Calculated properties

Crystal & Space group & System & Functional & Remark & Result \\
\hline
rutile germanium(IV) oxide & - & germanium-site chromium (Cr_Ge), charge +1, spin 1/2, about D2h symmetry, nucleus: Ge with 6 O at 1.86 to 1.90 Å, 2.89 Å from the atom with the most spin, mean of 2 alike & r2SCAN on HSE06 geometries & - & ⁷³Ge quadrupolar coupling constant 13.7 MHz; N↑ − N↓ in the atom's Voronoi cell 0.013 electrons \\
wurtzite GaN & P63mc & Ge on Ga's site next to Mn on Ga's site, charge +1, spin 2, about C1 symmetry, nucleus: Ge with 4 N at 1.85 to 1.89 Å, part of the defect, 3.24 Å from the atom with the most spin & hybrid DFT (HSE06) & - & ⁷³Ge quadrupolar coupling constant 9.89 MHz; asymmetry parameter η 0.71; N↑ − N↓ in the atom's Voronoi cell 0.009 electrons; s contribution to the site's PAW-sphere spin magnetisation 0.002 electrons; net p-electron spin within the atom's projector augmented-wave sphere 0.003 electrons; integrated d spin density inside the atomic PAW sphere 0.002 electrons \\
diamond (carbon) & - & substitutional boron dopant paired with a substitutional germanium dopant (B_C–Ge_C), charge 0, spin 1/2, about C3v symmetry, nucleus: Ge with 3 C at 1.78 Å and 1 B at 1.86 Å, part of the defect, 1.86 Å from the atom with the most spin & r2SCAN on HSE06 geometries & - & ⁷³Ge quadrupolar coupling constant -40.6 MHz; N↑ − N↓ in the atom's Voronoi cell 0.173 electrons \\
monoclinic zirconium(IV) oxide & P2_1/c, no. 14 & zirconium-site germanium paired with zirconium-site hafnium (Ge_Zr–Hf_Zr), charge -1, spin 1/2, about C1 symmetry, nucleus: Ge with 3 O at 1.84 to 1.87 Å, part of the defect and with the most spin & DD-PBE0 on HSE06 geometries & this charge is never the stable one & ⁷³Ge quadrupolar coupling constant 30.4 MHz; N↑ − N↓ in the atom's Voronoi cell 0.480 electrons \\
α-quartz SiO2 & P3221 & Ge on Si's site next to interstitial Cu, charge 0, spin 1/2, about C1 symmetry, nucleus: Ge with 4 O at 1.76 to 2.09 Å and 1 Cu at 2.33 Å, part of the defect, 2.33 Å from the atom with the most spin & DD-PBE0 on HSE06 geometries & this charge is never the stable one & ⁷³Ge quadrupolar coupling constant 45.3 MHz; N↑ − N↓ in the atom's Voronoi cell 0.282 electrons \\